Simulation summary

Within r2SCAN, ordered Sn0.25Si0.25Ge0.5 (Cm) (+2% biaxial strain in the (001) plane, other dimensions held) is found to have a mean nearest-neighbour distance of 2.488 Å, a minimum first-shell distance around Si of 2.409 Å and a longest Si bond length in the first coordination shell of 2.494 Å.